Compound; Space group; Case; Method; Remark; Result
Ag2SeO4; Fddd; (001)-oriented surface, 6.3 Å film; DFT-PBEsol; -; EA 5.67 eV
CaTaIr; P4/nmm; (101)-oriented surface, 11.2 Å film; DFT-r2SCAN; -; "mean nearest-neighbour distance 2.739 Å; distance between the top and bottom atomic planes of the slab 10.44 Å; minimum atomic pair distance r_min 2.413 Å"
Ca2Zn2SiGe; P-6m2; (11-20) surface, 4.2 Å film; PET-OMAD-S (machine-learned potential); -; surface energy per unit area 1.08 J/m²
TiSi3O8; Pmmm; neutral missing Si atom (site 1 of 3), 36-atom cell, from the pure elements; MS-B86bl; doubtful: it includes the strain energy of another functional's geometry; E_f 13.61 eV
NiCuIn4; -; (101) film, about 7 Å thick ({111} on the underlying cubic axes), with Sn for the outermost In; rev-vdW-DF2; -; near-Fermi-level density of states (DOS, window half-width ≈ 0.2 eV) 0.471 states/eV per atom
Cs2TeCl4Br2; I4/mmm; -; r2SCAN+D4; -; m_h* (harmonic average over directions) 1.420 m0
Sn2Te3; R-3m; Br replacing Te (3-fold site), 1 in 21; r2SCAN+rVV10; -; near-Fermi-level density of states (DOS, window half-width ≈ 0.4 eV) 0.452 states/eV per atom
SrRu2GeAs; I4mm; Fe replacing Ru, 1 in 10; r2SCAN+rVV10; -; near-Fermi-level density of states (DOS, window half-width ≈ 0.4 eV) 0.505 states/eV per atom
ordered In0.875Al0.125As; Pmm2; -; DFT-HSE06; -; "calculated maximum bandgap in the neighbourhood of the Fermi energy 0.649 eV; calculated energy gap between occupied and unoccupied states 0.649 eV"
In7N3P3As; Cm; C replacing P (site 1 of 3), 1 in 6; DFT-HSE06; -; near-Fermi-level density of states (DOS, window half-width ≈ 0.4 eV) 0.101 states/eV per atom
As2O3; C2; two-dimensional (2D) nanosheet, 2 layers; DFT (LDA); -; m_h* (harmonic average over directions) 1.054 m0
FePd3; P63/mmc; neutral Fe-on-Pd antisite, 24-atom cell, Fe-rich; DFT-PBEsol; -; E_f 0.21 eV
lithium niobite (LiNbO2); -; -; DD-r2SCANH+SOC; -; "calculated maximum bandgap in the neighbourhood of the Fermi energy 2.555 eV; calculated energy gap between occupied and unoccupied states 2.494 eV"
Hf3Pd5; P4/mmm; (110) surface, 7.2 Å film; WC; doubtful: it includes the strain energy of another functional's geometry; surface energy per unit area 1.82 J/m²
Ba2CuGe3; Fmmm; neutral Cu antisite on the Ge site (site 1 of 2), 24-atom cell; HLE17; -; near-Fermi-level density of states (DOS, window half-width ≈ 0.4 eV) 0.423 states/eV per atom
Al7As4Sb3; Imm2; neutral missing Al atom (site 1 of 4), 28-atom cell; SOGGA; doubtful; "total spin moment per cell 0.214 μB; largest on-site spin moment 0.028 μB"